DFT results

Crystal  Space group  Case  Functional  Remark  Result
insertion channel of the gas-phase SiF2 + SiCl4 reaction leading to SiCl3SiClF2  -  -  PW6B95-D3(BJ)//ωB97X-D3(BJ)  the same calculation in ωB97M-V missed its lab check on activation energies  enthalpic barrier at 298 K from infinitely separated reactants along the singlet reaction path 60.5 kJ mol⁻¹
Si vacancy near the Si3N4/Si(001) interface  -  Si side of interface 2, 1.1 Å in, 2×N + 2×Si bonding  TASK  one site in one model; shallow levels aren't counted; includes a wider rearrangement of the stack  equilibrium trap charge state with EF at Ev of Si 2 e; stable charge state with the Fermi level at the conduction band minimum of Si -2 e
bare C54 TiSi2(001) surface  -  reaction [C4H9S]* + HfCl4 → Cl* + [C4H9S]HfCl3 at a full inhibitor layer of butanethiol (bound by BuSH → C4H9S* + H*; 5.1 per nm²), cell footprint 1.57 nm²  r2SCAN+rVV10  not checked against measurements; a higher saddle may lie on the way; from a constrained structure, not a true saddle; other bonds change too; the slab has a lower form  ETS relative to the separated reactants 2.03 eV; ETS − EIS, with the adsorbed state as initial state (IS) 2.42 eV
clean Cu(111) vs. amorphous SiO2 with 4.1 OH/nm²  -  initial uptake of Hf(NO3)4 after the inhibitor acetylacetone (enol) (100 Pa; a full layer wherever it stays), precursor gas at 10 Pa  transition-state theory on optB88-vdW//r2SCAN+rVV10 (no better than guessing on published processes)  r2SCAN+rVV10 missed its lab check on sticking probabilities; first steps on ideal surfaces, not a film's selectivity; one patch of a glass that a learned potential made; the limits are for a further step that takes 1 s or no time; the slab has a lower form; this approach missed its lab check on selectivity; uptake on Cu(111) may be too high  minimum log10 ratio of the uptake rate on Cu(111) to that on SiO2 at 150 °C 0.0; upper limit of log10(R_Cu(111)/R_SiO2) for uptake at 150 °C 1.5
aqueous cleavage of the Si-O bond of SiH-O at a corner of the cage Si4O6, whose other corners bear H (a cluster model of hydrogen silsesquioxane) by water (helped by H3PO4)  -  3 extra explicit H2O, [etchant] = 1 M, associative alternative to the lowest pathway found  r2SCAN-D4/SMD//B3LYP-D4  this method missed its lab check  ΔG‡ at 25 °C (maximum rise in G from the reactants or any prior minimum) 42.1 kJ mol⁻¹
an intermediate of the gas-phase ligand exchange HfF4 + SiH2Cl2 → HfHF3 + SiHCl2F  -  singlet, with both the old and the new bonds  ωB97X-D3(BJ)  -  Hf–F distance (bond broken in the reaction) 2.32 Å; Hf–F Mayer BO (bond cleaved in the reaction) 0.24; Si–H distance (bond broken in the reaction) 1.69 Å; Si–H Mayer BO (bond cleaved in the reaction) 0.51; Hf–H distance (bond formed in the reaction) 1.99 Å; hafnium-hydrogen bond order from Mayer analysis for the bond that the reaction forms 0.42
zinc-blende SiGe  F-43m  interstitial Mn, an ordered alloy, in its lowest form at each charge  r²SCAN  not checked against measurements  V_rel (q = +1, EF = VBM) 8.6 Å^3; relaxation volume ΔV_rel of the +1 charge state, Fermi energy at the conduction band edge 5.8 Å^3; dΔE_f/dε for (001) in-plane biaxial strain (positive in tension), q = +1, εF = 0 at the VBM -59 meV/%; minimum ∂E_form/∂ε over orientations, uniaxial tension along [110] with lateral relaxation, charge state +1, Fermi level at Ev -32 meV/%; maximum strain derivative of the defect formation energy over orientations, uniaxial tension along [110], charge state +1, Fermi level at the VBM -24 meV/%
amorphous InGaZnO4  -  O atom (neighbours Ga at 1.85 Å (which has 3 O), Ga at 1.89 Å (4 O), In at 2.16 Å (5 O); 3.09 Å from the defect) at an O vacancy (charge +1; the missing O was bonded to 1 In, 1 Ga and 2 Zn; nearest metals Ga at 1.9 Å, Zn at 2.2 Å, Zn at 2.3 Å, In at 2.4 Å and Zn at 3.3 Å)  LAK on r2SCAN geometries  a learned potential made the glass; it may ionize in a larger cell; this form is never the stable one in HSE06  s-channel spin population in the atom's projector augmented-wave sphere 0.007 electrons; on-site p spin magnetisation within the PAW radius 0.048 electrons
Ga dangling bond (backed by two As and one O) with added H near the interface of Al2O3 on cation-terminated In0.5Ga0.5As(001)  -  in In0.5Ga0.5As, 0.3 Å from the lower cation-terminated In0.5Ga0.5As(001)/Al2O3 interface (no. 2)  r²SCAN  one site in one model; a lower structure may be missing; not checked against measurements  binding energy (positive if bound) relative to interstitial H 7.3 Å into the In0.5Ga0.5As (Fermi level at the VBM of In0.5Ga0.5As) 0.66 eV; binding energy (positive if bound) relative to interstitial H 7.3 Å into the In0.5Ga0.5As (Fermi level at mid-gap of In0.5Ga0.5As) 0.85 eV; binding energy (positive if bound) relative to interstitial H 7.3 Å into the In0.5Ga0.5As (Fermi level at the CBM of In0.5Ga0.5As) 1.04 eV
amorphous mixed oxide of indium, gallium and zinc in the atomic proportions 5:1:6  -  O atom (of a hydroxyl; neighbours Zn at 2.03 Å (which has 4 O), In at 2.25 Å (6 O), In at 2.33 Å (6 O); H at 0.971 Å; 0.97 Å from the defect) at interstitial H (charge +1; as a hydroxyl; nearest metals Zn at 2.4 Å, Zn at 2.6 Å, In at 2.7 Å, In at 2.9 Å and Zn at 3.0 Å)  LAK on r2SCAN geometries  such values missed their lab check; a learned potential made the glass  ¹⁷O quadrupole coupling constant (C_Q) -6.87 MHz; asymmetry parameter of the nuclear quadrupole interaction 0.12
an intermediate of the gas-phase protolysis Ti(N(CH3)2)3Cp + HCl → Ti(N(CH3)2)2CpCl + HN(CH3)2  -  singlet, whose only reacting bonds are the old Ti-N and the new H-N, off the path  r2SCAN-D4//ωB97X-D3(BJ)  not checked against measurements  enthalpy relative to the separated reactants at 298 K -79.9 kJ mol⁻¹
WCl6/W(110) adsorption system  -  -  optB88-vdW//rev-vdW-DF2  the same calculation in rev-vdW-DF2 missed its lab check; some starts fell apart, so it may be short-lived  chemisorption or physisorption energy (negative if bound) -3.18 eV; E_f [reference phases: W(s), HCl(g), H2(g)] -4.86 eV
WOCl4 adsorbed on OH-terminated amorphous Al2O3 (7.2 OH nm⁻²)  -  adsorbed as the whole molecule, 0.90 per square nanometre  rev-vdW-DF2//r2SCAN+rVV10  not checked against measurements; one small patch, and a learned potential made the glass; the surface is metastable, as it has a lower form; a bond of the surface opens  E_slab+ads − E_slab − E_ads,free -1.42 eV
the gas-phase dissociative ionization e⁻ + Ni(PF3)2 → Ni(PF3) + PF3⁺ + 2 e⁻  -  -  ωB97M-V//ωB97X-D3(BJ)  not checked against measurements  minimum energy thermochemically required for the reaction at 0 K 12.93 eV
H-terminated Si(100)-(2×1), one H per surface dimer atom  -  reaction Hf(NEtMe)4 → Hf(NEtMe)3* + NEtMe* (opening one of the surface's Si-Si bonds; Hf(NEtMe)4 = tetrakis(ethylmethylamido)hafnium), cell footprint 1.18 nm²  optB88-vdW//r2SCAN+rVV10  r2SCAN+rVV10 missed its lab check on barriers; crowded by its periodic images  ETS − EIS, with the adsorbed state as initial state (IS) 1.25 eV; ETS relative to the separated reactants 0.18 eV
corundum-type Ga2O3  -  interstitial boron  HSE  a lower state may be missing; this method missed its lab check  most positive stable charge state 3 e; lowest stable net charge 0.00 e
Si(110) under nitrided SiO2  -  Si dangling bond (backed by three Si, a centre of the Pb family) near the interface, d_int = 1.0 Å (in Si, from interface #2)  HISS  one site in one model; shallow levels aren't counted  equilibrium trap charge state with EF at Ev of Si 1 e; stable charge state with the Fermi level at the conduction band minimum of Si -1 e
fluorinated (111) surface of cubic bixbyite Y2O3, 3.1 F atoms/nm²  -  reaction Y* + 3 F* + 2 Hacac(g) → Y vacancy + YF(acac)2(g) + 2 HF(g) at a top Y atom (originally bonded to 3 O and 3 F), simulation cell with a 1.94 nm² cross-section parallel to the surface  r2SCAN+rVV10  this method missed its lab check on which materials etch  overall energy of reaction per atom etched 7.53 eV
single N-for-O substitution in an amorphous oxide with cation composition In:Ga:Zn = 2:1:3  -  charge +1, as N bonded to an O, with O bonded to Zn at 1.96 Å, Zn at 2.13 Å, Zn at 2.25 Å, and N bonded to Ga at 1.94 Å, Zn at 1.97 Å  r²SCAN  a learned potential made the glass  oxygen–nitrogen bond length 1.533 Å; highest defect-mode frequency in the harmonic, fixed-host approximation 735 1/cm; net Bader charge of that oxygen atom -0.90 e; net Bader charge of that nitrogen atom -0.86 e
AlN, layered hexagonal, buckling suppressed by constraint, Y dopant on 25% of cation sites  -  relaxed lattice parameters and positions (zero stress), one Al36Y12N48 SQS, no configurational averaging  r²SCAN  not checked against measurements  lattice parameter a 3.459 Å; unit-cell edge c 4.477 Å
second intermediate in the aqueous cleavage of the Si-N bond of Si(NH2)3-NHSiF3 (a cluster model of silicon nitride) by HF with H3O⁺  -  3 further explicit waters, etchant at 1 mol/L, its parts already together, associative path; at this point: adduct  ωB97M-V/SMD//B3LYP-D4  -  Si-N Wiberg bond order (bond to the leaving group) 0.67; central Si atomic charge (IAO) 1.76 e; IAO charge on the leaving N -1.23 e; Wiberg bond order of the new Si–O bond 0.76
single In adatom on Ru(0001), with a quarter layer of O in hcp hollows (2×2)  -  without surface reaction  RPBE  the same calculation in r2SCAN+rVV10 missed its lab check  E_bind vs. free atom (> 0 if bound) 2.38 eV
GaN (gallium nitride)  P63mc  I2-type BSF on (0001), 3% tensile strain normal to the plane, including the work done against the constant normal stress  LDA on r2SCAN geometries  not checked against measurements  planar fault energy 34.9 mJ/m²
amorphous mixed oxide of indium, gallium and zinc in the atomic proportions 1:4:1  -  O atom (neighbours Ga at 1.89 Å (which has 4 O), Ga at 1.91 Å (5 O), Ga at 2.03 Å (4 O); 2.38 Å from the defect) at interstitial H (charge -1; as H on metal; nearest metals Zn at 1.6 Å, Ga at 1.8 Å, Ga at 2.7 Å, Ga at 3.4 Å and Ga at 3.4 Å)  r2SCAN ΔSCF  not checked against measurements; a learned potential made the glass; usually not the lowest form at this charge; without the cell's charged background, about 0.2 eV higher per unit of positive charge  XPS chemical shift ΔEb of the O 1s level relative to its mean in the defect-free film 0.29 eV